First-principles data

## PtCoO2 (space group R-3m), +1.5% biaxial strain in the (11-20) plane
PBEsol results
volume: 10 Å³ per atom

## cubic NiCo (space group Fd-3m)
EAM (force field) results
volume: 12 Å³ per atom